Simulation summary

r2SCAN run on CrRh2Pt [#123] finished: bulk modulus K = 233 GPa
AFQMC on cohesion (with the RPA's size correction) run on Zn2GaSbN4 [#82] finished: AFQMC cohesive energy = 3.65 eV/atom, correlation fraction of the cohesive energy (E_coh^corr/E_coh) = 58 %
r2SCAN run on BiTiOsO6 [#146], (02-21) surface (remark: may be polar) finished: surface energy per unit area = 0.77 J/m²
r2SCAN run on Ba7Ir6O19 [#12] finished: net moment per magnetic atom from an unconstrained noncollinear calculation = 0.00 μ_B
AMSET (on r2SCAN's bands) run on Pb5SnO8 [#18] finished: electron mobility μn in the solar cell = 39.6 cm²/(V s), hole drift mobility in the PV cell = 6.4 cm²/(V s)
r2SCAN run on HfZr3O8 [P-1], (112) surface finished: ionisation energy = 6.82 eV
GW (G0W0@r2SCAN) run on ordered K0.75Li0.25Ge [#62], start: r²SCAN finished: calculated E_gap = 2.14 eV
r2SCAN+rVV10 run on KLiMg2Si4O10F2 [C2/m] finished: shear modulus G = 33.5 GPa, Young's modulus of elasticity = 87.7 GPa